Simulation summary

formula; space group; system; method; result
Cs2GeSe3; C2/m; (11-1)-oriented surface, top layer Cs, then Se; r2SCAN+rVV10; out-of-plane displacement of outer cesium atoms (positive away from the slab centre) -0.22 Å
Sr2ZrTe4; Pbam; (201)-oriented surface, top layer Sr, then Te; r2SCAN+rVV10; out-of-plane displacement of outer strontium atoms (positive away from the slab centre) -0.18 Å
Pd2Sb; Cmc21; (010) surface, ending in Sb over Pd and Pd; r2SCAN; out-of-plane displacement of outer antimony atoms (positive away from the slab centre) -0.15 Å
YNiBC; P4/nmm; (100)-oriented surface, top layer YNiBC, then YNiBC; r2SCAN; "out-of-plane displacement of outer yttrium atoms (positive away from the slab centre) -0.11 Å; out-of-plane displacement of outer nickel atoms (positive away from the slab centre) -0.19 Å; out-of-plane displacement of outer boron atoms (positive away from the slab centre) -0.13 Å; out-of-plane displacement of outer carbon atoms (positive away from the slab centre) -0.04 Å"
GdTe; Fm-3m; (111) surface, ending in half a plane of Gd over Te; r2SCAN+rVV10; out-of-plane displacement of outer gadolinium atoms (positive away from the slab centre) -0.32 Å
BaPtGa2; Cmcm; (010)-oriented surface, top layer Ba, then 2 Ga; r2SCAN; out-of-plane displacement of outer barium atoms (positive away from the slab centre) -0.23 Å
Ca2PtZn6; P-3m1; (0001) surface, ending in 3 Zn over Ca; r2SCAN; out-of-plane displacement of outer zinc atoms (positive away from the slab centre) 0.09 Å
Sc2Ni; Fd-3m; (111)-oriented surface, top layer half a plane of Sc, then 3 Sc; r2SCAN; out-of-plane displacement of outer scandium atoms (positive away from the slab centre) -1.93 Å
TiW; P21/m; (100)-oriented surface, top layer Ti, then W, Ti and W; r2SCAN; out-of-plane displacement of outer titanium atoms (positive away from the slab centre) -0.09 Å
L12 TiAl3; Pm-3m; (110) surface, ending in half a plane of Al over TiAl; r2SCAN; out-of-plane displacement of outer aluminum atoms (positive away from the slab centre) -0.07 Å
Ag2Te4O11; P-1; (001)-oriented surface, top layer Ag, then half a plane of Te and O; r2SCAN; out-of-plane displacement of outer silver atoms (positive away from the slab centre) -0.42 Å
BaPt5; P6/mmm; (10-11)-oriented surface, top layer half a plane of Pt, then Pt and BaPt2; r2SCAN; out-of-plane displacement of outer platinum atoms (positive away from the slab centre) -0.17 Å
Ca4GeSe5; I4; (110) surface, ending in half a plane of GeSe over CaSe; r2SCAN+rVV10; "out-of-plane displacement of outer germanium atoms (positive away from the slab centre) -0.25 Å; out-of-plane displacement of outer selenium atoms (positive away from the slab centre) -0.01 Å"
Al2IrO6; P42/mnm; (001)-oriented surface, top layer AlO2, then IrO2; r2SCAN; "out-of-plane displacement of outer aluminum atoms (positive away from the slab centre) -0.33 Å; out-of-plane displacement of outer oxygen atoms (positive away from the slab centre) -0.05 Å"
Sr2YbReO6; Fm-3m; (110) surface, ending in 2 O over Sr2YbReO2; r2SCAN; out-of-plane displacement of outer oxygen atoms (positive away from the slab centre) -0.24 Å
ZnN4H8Te; P21; (001)-oriented surface, top layer H, then H (out of HTe), NH (out of N2H3), N, half a plane of H, NH2 (out of N2H3), H, Te (out of HTe) and Zn; r2SCAN+rVV10; out-of-plane displacement of outer hydrogen atoms (positive away from the slab centre) -0.27 Å
SrCo2Al9; P6/mmm; (11-20)-oriented surface, top layer half a plane of Al, then 2 Al and SrCo2Al3; r2SCAN; out-of-plane displacement of outer aluminum atoms (positive away from the slab centre) -0.18 Å
Mn3Sn2; Pnma; (101)-oriented surface, top layer Sn, then 2 Mn; r2SCAN; out-of-plane displacement of outer tin atoms (positive away from the slab centre) 0.03 Å
PrAsSe; P4/nmm; (100)-oriented surface, top layer half a plane of PrAsSe, then PrAsSe; r2SCAN; "out-of-plane displacement of outer praseodymium atoms (positive away from the slab centre) -0.18 Å; out-of-plane displacement of outer arsenic atoms (positive away from the slab centre) -0.31 Å; out-of-plane displacement of outer selenium atoms (positive away from the slab centre) 0.22 Å"
K2NaTlO3; P21/c; (010)-oriented surface, top layer K, then K and NaTlO; r2SCAN; out-of-plane displacement of outer potassium atoms (positive away from the slab centre) -0.27 Å
Sc3Zn5; I4/mmm; (101)-oriented surface, top layer half a plane of Zn, then Zn and Sc; r2SCAN; out-of-plane displacement of outer zinc atoms (positive away from the slab centre) -0.31 Å
Ba3YScS6; R-3c; (01-12) surface, ending in half a plane of BaY over S; r2SCAN+rVV10; "out-of-plane displacement of outer barium atoms (positive away from the slab centre) -0.25 Å; out-of-plane displacement of outer yttrium atoms (positive away from the slab centre) -0.31 Å"
fcc lanthanum; Fm-3m; (110)-oriented surface, top layer half a plane of La, then La; r2SCAN; out-of-plane displacement of outer lanthanum atoms (positive away from the slab centre) -0.42 Å
C18H12CuKN2O2; P-1; (010)-oriented surface, top layer H, then H (out of CH), half a plane of H, C, half a plane of C, C (out of C2H), half a plane of C, half a plane of C, H, CH (out of C2H), half a plane of C, H, N, half a plane of H, C (out of CH), H, 2 C, C and H; r2SCAN+rVV10; out-of-plane displacement of outer hydrogen atoms (positive away from the slab centre) 0.00 Å